Simulation summary

*MoO(NH)Cl3 + *H → *MoO(NH)Cl2 + *HCl over Mo/N-terminated β-phase Mo2N(001) was studied in RPBE//rev-vdW-DF2 (remark: this method puts whole depositions too far uphill), where its reaction energy relative to isolated adsorbed species, without coadsorbate interactions equals 1.08 eV.
Within LAK on r2SCAN geometries, an In atom (bonded to 4 O; to 5 O without the defect; 2.61 Å from the defect) at an O vacancy (charge 0; the missing O was bonded to 2 In and 1 Ga; nearest metals Ga at 1.6 Å, In at 2.2 Å, In at 2.6 Å, Ga at 3.0 Å and In at 3.6 Å) in amorphous In-Ga oxide (In:Ga = 3:1) (remark: such values missed their lab check, which had only other elements; a learned potential made the glass) is found to have a QCC C_Q for In-115 of -319 MHz.
the gas-phase insertion pathway from SiH2I2 + SiH2 to SiH3SiHI2 was studied in CCSD(T)//ωB97X-D3(BJ), where its ΔH of reaction at 298 K equals -233.4 kJ/mol.
Within r2SCAN-D4//ωB97X-D3(BJ), the gas-phase dissociative ionization e⁻ + TiMeF2 → TiMeF + F⁺ + 2 e⁻ (remark: not checked against measurements) is found to have a thermochemical threshold at 0 K of 24.05 eV.
An O atom (bonded to 3 In and 1 Ga; 3.31 Å from the defect) at interstitial H (charge -1; as a hydroxyl; nearest metals In at 2.7 Å, In at 2.7 Å, In at 2.9 Å, In at 3.0 Å and Ga at 3.0 Å) in amorphous mixed oxide of indium, gallium and zinc in the atomic proportions 3:1:1 was studied in HSE06 on r2SCAN geometries (remark: such values missed their lab check; a learned potential made the glass; metals trap two of the electrons, and in HSE06 such forms are almost never as stable as charge +1), where its C_Q(¹⁷O) equals -1.51 MHz.
polar orthorhombic (Pca21) ZrO2 with La on 12.5% of the cation sites and compensating vacancies on 3.12% of the O sites (stress-free, one quasi-random Zr28La4O62 cell) was studied in DFT-HSE06 (remark: not checked against measurements; the polar phase is strongly distorted), where its calculated band-gap energy (counting any defect levels) equals 5.26 eV.
O at a vacancy trap site in hexagonal osmium in P63/mmc (O adjacent to 3 Os) was studied in r2SCAN+rVV10 on rescaled r2SCAN geometries (remark: not checked against measurements), where its Eb of interstitial O to the vacancy (no ZPE, Eb > 0 for attraction) equals 3.64 eV and its Eb(O–vacancy) for interstitial O (positive = bound, incl. r²SCAN ZPE) equals 3.67 eV.
gas-phase negative ion formation via e⁻ + HCS → CS⁻ + H was studied in B2GP-PLYP-D3(BJ)//ωB97X-D3(BJ) (remark: not checked against measurements), where its thermochemical threshold at 0 K equals 2.11 eV.
Interstitial O in BN in F-43m (charge +1, 1 unpaired electron, no free-carrier scattering, 1e20 defects/cm³) was studied in r2SCAN + T-matrix and Boltzmann transport (remark: this method missed its lab check on dopants that give free carriers; the defect's scattering is probably a little low; leaves out scattering by the defect's spin or reorientation), where its mean phonon-defect scattering rate at 3 THz (force-constant perturbation only) equals 0.087 ns⁻¹, its mean phonon-defect scattering rate at 4 THz (force-constant perturbation only) equals 0.30 ns⁻¹, its mean phonon-defect scattering rate at 6 THz (force-constant perturbation only) equals 1.8 ns⁻¹, its mean phonon-defect scattering rate at 8 THz (force-constant perturbation only) equals 8.1 ns⁻¹, its mean phonon-defect scattering rate at 12 THz (force-constant perturbation only) equals 83 ns⁻¹ and its mean phonon-defect scattering rate at 16 THz (force-constant perturbation only) equals 84 ns⁻¹.
Within ωB97M-V/SMD//B3LYP-D4 with 12 explicit outer waters, the aqueous-phase conversion of [MoOCl(OH)2(H2O)2] to [MoOCl2(OH)(H2O)2] with uptake of Cl⁻ and H⁺ and release of H2O (remark: not checked against measurements, and ωB97M-V/SMD's mean absolute error on binding constants is 1.8 log units) is found to have a decimal logarithm of the equilibrium constant K at 25 °C of -0.5 and a standard Gibbs free energy of reaction at 25 °C of 2.8 kJ/mol.
Within PBEsol on rescaled r2SCAN geometries, B trapped at a vacancy in Mo in Im-3m (vacancies in equilibrium, under 1 bar each of B2H6 and H2, if no compound forms) (remark: not checked against measurements; beyond the dilute limit, so only a formal value) is found to have a log₁₀ ceq (dissolved B atoms per host atom, T = 800 °C) of -0.9.
Rh divacancy in Rh in Fm-3m was studied in DFT-r2SCAN (remark: not checked against measurements), where its migration volume equals 0.1 Å^3, its Vineyard attempt frequency equals 14 THz and its magnitude of the imaginary frequency at the saddle point equals 1.5 THz.
a short-circuited Al(111)/wurtzite Al0.67Sc0.33N(0001)/Al(111) capacitor (8 cation planes thick, ordered alloy with zigzag chains of the rarer cation, fcc Al strained to fit the film, abrupt single-domain model, with 2/3 N added for each outermost cation at its top interface, polarized away from the top interface) was studied in LDA on r2SCAN+rVV10 geometries (remark: not checked against measurements; an electrode reconstructed), where its out-of-plane electric field Ez inside the film (negative if antiparallel to P) equals 0.4 MV/cm.
Within LAK + Landauer transport, the Σ17 (410)[001] symmetric tilt grain boundary in rock-salt TiN (remark: the same calculation in r2SCAN missed its lab check on pure metals' clean boundaries) is found to have a RA of 2.76 fΩ m², a ⟨R⟩, average electron reflection probability of 76.4 % and an area-normalized Landauer conductance of 0.2768 ×10¹⁵ S/m².
an O vacancy with added S near the interface of amorphous Al2O3 on amorphous InGaZnO4 (6.4 Å into the amorphous InGaZnO4 from interface 1) was studied in DFT-r2SCAN (remark: one site in one model; a metastable level in HSE06; the glass itself may hold the carrier; its depth differs with its charge; the same calculation in HSE06 missed its lab check), where its thermodynamic transition level ε(+1/0) relative to the valence band maximum of amorphous InGaZnO4 equals 0.38 eV.
H3O⁺-assisted cleavage of the Si–O bond by H3PO4 in water for the Si(OH)F2-OSiH3 cluster model of SiO2 (associative route in 1 M pre-associated etchant with 3 extra explicit solvent waters) was studied in ωB97M-V/C-PCM//B3LYP-D4 (remark: this method missed its lab check), where its G_rel of the product complex (25 °C, reference: infinitely separated reactants) equals 39.6 kJ/mol.
the gas-phase addition MoO2F2 + H2 → Mo(OH)2F2 was studied in ωB97X-D3(BJ), where its product-state d_H–H of the scissile bond after cleavage equals 4.16 Å, its Mayer BO of the ruptured H-H bond at the product geometry equals 0.00, its interatomic distance R(H-O) of the newly created bond in the product equals 0.97 Å, its BO_Mayer(H–O) of the new bond in the product equals 0.94 and its Mo Hirshfeld charge (product) equals 0.93 e.
The reaction O-H* + Hf(NMe2)4 → O-Hf(NMe2)3* + HNMe2 (Hf(NMe2)4 = tetrakis(dimethylamido)hafnium) at a full inhibitor layer of butyltrihydroxysilane (bound by Si(nBu)(OH)3 + H* → SiC4H11O2* + H2O; 2.8 per nm²), less one molecule per cell, on amorphous SiO2 with 4.1 OH/nm² (simulation cell cross-section 1.45 nm²) was studied in r2SCAN+rVV10 (remark: not checked against measurements; from a constrained structure, not a true saddle; one patch of a glass that a learned potential made; the slab has a lower form), where its apparent activation energy relative to the separated reactants equals -1.63 eV.
An O atom (of a hydroxyl; neighbours Ga at 1.86 Å (which has 4 O), Zn at 1.95 Å (2 O); H at 0.993 Å; 0.99 Å from the defect) at interstitial H (charge -1; as a hydroxyl; nearest metals Ga at 2.4 Å, Zn at 2.5 Å, Ga at 2.5 Å, Zn at 2.7 Å and Zn at 2.8 Å) in non-crystalline InGaZnO4 formed by cooling at 3 kelvin per picosecond was studied in HSE06 ΔSCF on r2SCAN geometries (remark: a learned potential made the glass; it may ionize in a larger cell; metals trap two of the electrons, and in HSE06 such forms are almost never as stable as charge +1; includes a lasting rearrangement of the glass; without the cell's charged background, about 0.2 eV higher per unit of positive charge), where its O 1s chemical shift in binding energy, referenced to the average of all O sites in the defect-free film equals 0.59 eV.
Within RPBE, atomic Al adsorbed on the Al-terminated (001) surface of Al3V (Strukturbericht D0_22) (unreconstructed surface, lowest-energy termination) (remark: not checked against measurements; this ideal face wouldn't be stable in equilibrium) is found to have an effective formation energy for the stoichiometric composition of the bulk at 300 °C, relative to that bulk of -0.04 eV.
The ligand transfer F* + AlCl(CH3)2 → Cl* + AlF(CH3)2, which hands Cl to a top Hf atom (originally bonded to 5 F and 3 O) on fluorinated monoclinic HfO2(-111), with 18.3 F per nm² (1.31 nm² cell) was studied in HSE06-D3(BJ)//r2SCAN+rVV10 (remark: not checked against measurements; the ligand ends on another atom; the starting site has a lower form; the surface is metastable, as it has a lower form), where its net reaction energy including product desorption, relative to the separated reactants equals 0.01 eV and its energy to desorb the gaseous product equals 1.08 eV.
SF6 adsorbed on the hydrogen-terminated Si0.5Ge0.5(100) surface with a (2×1) dimer reconstruction and a single H on each dimer atom (non-dissociative adsorption, θ = 0.82 nm⁻²) was studied in r2SCAN+rVV10 (remark: one random arrangement of the alloy; at best metastable, as a reacted form is lower in r2SCAN+rVV10), where its closest nonbonded contact between adsorbate F and surface Ge equals 3.53 Å and its largest change in S–F bond distance upon adsorption equals 0.005 Å.
Within ωB97X-D3(BJ) (ωB97X-V for some structures), the gas-phase oxidative addition Ru(cymene) + SiH4 → RuH(cymene)(SiH3) (cymene: p-cymene) is found to have a ΔrS(298 K, 1 bar) of -166.6 J/(mol K) and a ΔZPE_rxn of 8.7 kJ/mol.
Within CCSD(T)//PBE0-D3(BJ), the gas-phase reaction GaEt3(CO) → GaEt3 + CO is found to have a DH_298 (bond dissociation enthalpy) of 18.6 kJ/mol.